First-principles data

the reaction in which SiH(SiH3) inserts into the bond between H3Si and PH2 was studied in CCSD(T) (PySCF, basis: jun-cc-pV(T+d)Z, threshold: 3e-05), where its binding energy (BE) of the intermediate complex equals 107.74 kJ mol⁻¹, its barrier to insertion equals -24.11 kJ mol⁻¹ and its reaction energy ΔE equals -230.30 kJ mol⁻¹.